gamma-MgH2 (Pbcn) by r2SCAN => calculated minimum direct band gap 4.425 eV
Cu2AuAl (Fm-3m) by r2SCAN => lowest zone-centre optic mode frequency (negative when imaginary) 152.8 cm-1